Calculated properties

the Σ25 (430)[001] symmetric tilt grain boundary in diamond-cubic Si | r2SCAN meta-GGA (remark: may depend on the cell's size) | d$_{min}$(Si-Si): 2.29 Å
CoSi$_{2}$ [Fm$\bar{3}$m, no. 225], fluorite structure, uniaxial tension along [111], all other stress components relaxed | r2SCAN meta-GGA (remark: the structure may change to another form before the highest stress; past the first instability in r2SCAN) | shortest interatomic distance d(Si–Si) at the highest stress for pairs that were neighbours before straining: 2.53 Å | maximum Si-Si distance at maximum stress among pairs that are neighbors at zero strain: 3.26 Å | min. Co-Si distance at max. stress (neighbors defined at zero strain): 2.39 Å | max. Co-Si interatomic distance at max. stress (zero-strain neighbor list): 2.79 Å